{"compound": "BaAuO2", "space_group": "R-3m", "system": "(11-20) slab, 8.4 Å film", "method": "BEEF-vdW", "remark": "doubtful: it includes the strain energy of another functional's geometry", "specific surface energy [J/m^2]": 0.42}
{"compound": "Ti2Se", "space_group": "C2/m", "system": "(100) slab, 20.6 Å film", "method": "SevenNet-0 (machine-learned potential)", "specific surface energy [J/m^2]": 0.77}
{"compound": "Hf2WSi2", "space_group": "P4/mbm", "system": "(100) slab, 13.2 Å film", "method": "PET-OMat-S (machine-learned potential)", "specific surface energy [J/m^2]": 2.46}
{"compound": "ZrNi2Sn", "space_group": "Fm-3m", "system": "(110) slab, 4.4 Å film", "method": "r²SCAN", "specific surface energy [J/m^2]": 1.56}
{"compound": "YAu6Al", "space_group": "C2/m", "system": "(010) surface, 8.6 Å film", "method": "GGA-PBEsol", "specific surface energy [J/m^2]": 1.20}
{"compound": "TiGeN2O", "space_group": "Cc", "system": "(010) slab, 6.0 Å film", "method": "GGA-PBEsol", "specific surface energy [J/m^2]": 1.40}
{"compound": "ScNbSi", "space_group": "I4/mmm", "system": "(100) slab, 5.7 Å film", "method": "SevenNet-0 (machine-learned potential)", "specific surface energy [J/m^2]": 1.85}
{"compound": "AcSCl", "space_group": "F-43m", "system": "(110) surface, 22.1 Å film", "method": "HSE06", "specific surface energy [J/m^2]": 0.45}
{"compound": "LuSeO3F", "space_group": "P2_1/m", "system": "(010) slab, 3.4 Å film", "method": "r²SCAN", "specific surface energy [J/m^2]": 0.63}
{"compound": "Co2Cu2Al", "space_group": "I4/mmm", "system": "(001) slab, 14.2 Å film", "method": "GGA-PBEsol", "specific surface energy [J/m^2]": 1.89}
{"compound": "La3GeS2", "space_group": "P-3m1", "system": "(11-20) slab, 6.4 Å film", "method": "HSE06", "remark": "doubtful: it includes the strain energy of another functional's geometry", "specific surface energy [J/m^2]": 1.11}
{"compound": "ZrPd6Au2", "space_group": "C2/m", "system": "(100) slab, 8.4 Å film", "method": "HSE06", "remark": "doubtful: it includes the strain energy of another functional's geometry", "specific surface energy [J/m^2]": 1.48}
{"compound": "MnFe5Co2", "space_group": "Cmm2", "system": "(010) slab, 5.9 Å film", "method": "MEAM (force field)", "specific surface energy [J/m^2]": 2.18}
{"compound": "Pd2Cu7", "space_group": "P-31m", "system": "(11-20) slab, 4.5 Å film", "method": "LDA", "remark": "doubtful: it includes the strain energy of another functional's geometry", "specific surface energy [J/m^2]": 2.16}
{"compound": "Cu2GeS2Te", "space_group": "Imm2", "system": "(100) slab, 5.9 Å film", "method": "HSE06", "remark": "doubtful: it includes the strain energy of another functional's geometry", "specific surface energy [J/m^2]": 0.41}
{"compound": "ScTi2N2", "space_group": "Immm", "system": "(010) slab, 10.3 Å film", "method": "vdW-DF2", "remark": "doubtful: it includes the strain energy of another functional's geometry", "specific surface energy [J/m^2]": 1.54}
{"compound": "Ni3Ga2Al", "space_group": "P4/mmm", "system": "(110) slab, 6.1 Å film", "method": "GGA-PBEsol", "specific surface energy [J/m^2]": 1.47}
{"compound": "BiSeI (bismuth selenoiodide)", "space_group": "Pnma", "system": "(010) slab, 6.3 Å film", "method": "GGA-PBEsol", "specific surface energy [J/m^2]": 0.42}
{"compound": "Y2PTe", "space_group": "R-3m", "system": "(11-20) slab, 6.1 Å film", "method": "HSE06", "remark": "doubtful: it includes the strain energy of another functional's geometry", "specific surface energy [J/m^2]": 1.18}
{"compound": "CuFe2S3", "space_group": "Pnma", "system": "(010) slab, 4.8 Å film", "method": "HISS", "remark": "doubtful: it includes the strain energy of another functional's geometry", "specific surface energy [J/m^2]": 0.80}
{"compound": "Ba2PdGe", "space_group": "R3m", "system": "(11-20) slab, 9.0 Å film", "method": "HSE06", "remark": "doubtful: it includes the strain energy of another functional's geometry", "specific surface energy [J/m^2]": 0.54}
{"compound": "ordered Ba0.75Sr0.25", "space_group": "Cmcm", "system": "(001) slab, 6.8 Å film", "method": "PET-OMAD-S (machine-learned potential)", "specific surface energy [J/m^2]": 0.23}
{"compound": "Co3Si2", "space_group": "P-3m1", "system": "(10-11) surface, 8.0 Å film", "method": "PET-OMat-S (machine-learned potential)", "specific surface energy [J/m^2]": 2.02}
{"compound": "Sc4Ru3Ga", "space_group": "R-3m", "system": "(10-10) slab, 3.9 Å film", "method": "HSEsol", "remark": "doubtful: it includes the strain energy of another functional's geometry", "specific surface energy [J/m^2]": 1.96}